## AsRuSb (010) surface (space group P2_1/c), thickness t = 6.4 Å
HSEsol results
E_vac − E_VBM: 5.30 eV

## In9Mg2PbZr4 (space group P1), distant pair
r2SCAN meta-GGA results
electronic DOS in a window of about ±0.4 eV centered on the Fermi energy: 0.458 states/eV per atom
pair interaction energy (negative = attractive): -0.076 eV

## GaIr3Sc2 (10-10) surface (space group P-3m1), thickness t = 3.8 Å
HSE06 hybrid DFT results
remark: doubtful
EA: 2.91 eV

## Hg2S2SeZn (space group Cm)
r2SCAN meta-GGA results
calculated widest DOS gap near the Fermi level E_F: 0.216 eV
calculated energy gap between occupied and unoccupied states: 0.216 eV

## Ge2HfNi3 (10-10) surface (space group P6_3/mmc), thickness t = 7.0 Å
SevenNet-0 (machine-learned potential) results
surface energy: 1.27 J/m²

## I2Mg (space group P3m1), two-dimensional structure, 1 ML
HSE06+D3 results
calculated bandgap: 4.62 eV

## OSr2Te (space group P4/nmm), point defect P_{Te}, substituted fraction x = 1/8
r2SCAN meta-GGA results
total magnetization of the cell: 1 μ_B

## Nb5Si3 (space group Fmmm), Ir substituting for Si (10-fold site), 1 in 12
DFT (PBEsol) results
remark: doubtful
substitution energy: 1.34 eV

## Ag9Cu (110) surface (space group P4/mmm), thickness t = 8.1 Å
r2SCAN meta-GGA results
electronic DOS in a window of about ±0.2 eV centered on the Fermi energy: 0.286 states/eV per atom

## Mg2P4SiSn (space group I-4), point defect Ga_{Sn}, substituted fraction x = 1/8
HSE06 hybrid DFT results
substitution energy: 0.74 eV

## As2Li4Sr (11-20) surface (space group R-3m), thickness t = 6.6 Å
SCAN results
E_vac − E_VBM: 3.97 eV

## CuNi4Ti (space group F-43m), point defect Hf_{Ti}, substituted fraction x = 1/4
r2SCAN meta-GGA results
a-axis length: 6.555 Å
mean distance between the dopant and its 16 nearest neighbours: 2.772 Å
change in average atomic volume: 1.315 %

## ordered Mg0.5Zn0.5S (11-20) surface (space group P3m1), thickness t = 7.8 Å
PBEsol+D3 results
remark: doubtful: it includes the strain energy of another functional's geometry
surface energy: 0.67 J/m²

## Ga5YZn (space group P4/mmm), point defect In_{Ga} (11-fold site), substituted fraction x = 1/20
PET-OMAD-S (machine-learned potential) results
substitution energy: 0.21 eV

## ClSbTe, neutral point defect V_{Sb} in a sheet, 36-site supercell
DFT-LDA results
remark: doubtful
E_vac − E_VBM: 5.45 eV

## Mg3Y3PtPd2 (space group P-62m)
MS-PBEl results
electronic DOS in a window of about ±0.2 eV centered on the Fermi energy: 0.714 states/eV per atom

## HfZr3S4Se4 (space group P1), neutral Se interstitial, 24-atom cell
HSE06+D3(BJ) results
calculated widest DOS gap near the Fermi level E_F: 0.963 eV
calculated energy gap between occupied and unoccupied states: 0.963 eV

## AgPdSc2 (space group P4/mmm), neutral point defect V_{Ag}, 32-site supercell
r2SCAN meta-GGA results
mean outward displacement of first-shell atoms from the defect site: -0.067 Å
largest displacement of a host atom: 0.067 Å

## Cd4Mg3S4Se3 (space group P1), neutral point defect V_{Se} (next to 3 Cd and 1 Mg), supercell size: 28 atoms, reference: pure elements
PET-OMat-S (machine-learned potential) results
formation energy E_f: 2.86 eV

## Al2Ga2NP3 (010) surface (space group Cm), thickness t = 3.7 Å
HSE06 hybrid DFT results
mean NN distance: 2.050 Å
z_max − z_min of the slab's atomic positions: 2.989 Å
minimum distance between any two atoms: 1.788 Å

## T-NbO4Y (001) surface, thickness t = 5.4 Å
DFT (PBEsol) results
E_vac − E_VBM: 7.28 eV

## Zr2Ir2AlGa3 (space group Cm)
DFT (PBEsol) results
calculated bandgap: 0.00 eV

## GeIn2Pd5 (space group Pbam), point defect Si_{In}, substituted fraction x = 1/8
r2SCAN meta-GGA results
electronic DOS in a window of about ±0.4 eV centered on the Fermi energy: 0.347 states/eV per atom

## SrMg6Al2 (space group P4/mmm)
optB88-vdW results
volume per atom: 24.5 Å3/atom

## Hg2MgSTe3Zn (space group Amm2)
PET-MAD-S 1.6 (machine-learned potential) results
heat of formation: -0.50 eV atom⁻¹

## CdCsHgRbSb2 (space group P3m1), point defect In_{Hg}, substituted fraction x = 1/4
r2SCAN+D3(BJ)-ATM results
remark: doubtful: the moment doesn't fit the electron count, so bands are partly filled on this k-mesh
calculated energy gap between occupied and unoccupied states: 0.000 eV

## S3Sb2, two-dimensional structure
r2SCAN+rVV10 results
EA: 4.10 eV

## O3PbSn (space group R-3), point defect Sb_{Sn}, substituted fraction x = 1/8
BEEF-vdW results
remark: doubtful: it includes the strain energy of another functional's geometry
substitution energy: 1.75 eV

## orthorhombic Bi2O5Si (space group Cmc2_1)
DFT (PBEsol) results
remark: doubtful
electron effective mass m*: 0.55 m_e

## Al2Ga3N8Sc3 (space group P-4), neutral point defect Li_{i}, 32-site supercell
HSE06 hybrid DFT results
calculated widest DOS gap near the Fermi level E_F: 3.908 eV
calculated energy gap between occupied and unoccupied states: 0.000 eV

## orthorhombic LaYO3 (space group Pnma), (100) surface, 9.1 Å film
HSE06 hybrid DFT results
calculated bandgap: 4.29 eV

## cubic BP, point defect Te_{B}, substituted fraction x = 1/27
r2SCAN meta-GGA results
substitution energy: 8.23 eV